Compound & System & Theory & Ga-N WBO (bond to leaving group) & IAO partial charge of the central Ga [e] & Charge of the departing N atom in the intrinsic atomic orbital basis [e] & WBI of the forming Ga–F bond \\
\hline
TS1 (Ga(NH2)2(NH3)-NHGa(NH2)2(NH3) + HF, Ga–N cleavage, GaN cluster model, aq.) & 3 further explicit waters, etchant at 1 mol/L, a path on which the metal first binds the new group; at this point: Ga-F forms & ωB97M-V/SMD//B3LYP-D4 & 0.50 & 1.20 & -0.92 & 0.17 \\